Task: estimate the PBEsol result for diffusion of the Si self-interstitial along the (011) twin boundary in C54 TiSi2 (a shortest, c longest) (remark: not checked against measurements).
Answer: E_segr vs the same defect in bulk TiSi2 (<0 = bound) -1.41 eV